With transition-state theory on rev-vdW-DF2//r2SCAN+rVV10 (no better than guessing on published processes), we obtain for the initial uptake of (cyclopentadienyl)tris(dimethylamido)hafnium after the inhibitor (dimethylamino)trimethylsilane (100 Pa; a full layer wherever it stays) on clean Ru(0001) compared with amorphous HfO<sub>2</sub> with an OH density of 6.7 nm⁻² (10 Pa precursor partial pressure) (remark: this method missed its lab check on sticking probabilities; first steps on ideal surfaces, not a film's selectivity; one patch of a glass that a learned potential made; this approach missed its lab check on selectivity; uptake on HfO2 is rough; uptake on Ru(0001) may be too high) a log10 of the uptake rate on Ru(0001) over that on HfO2 (150 °C) of 11.6 and a log10 of the uptake rate on Ru(0001) over that on HfO2 (250 °C) of 9.4.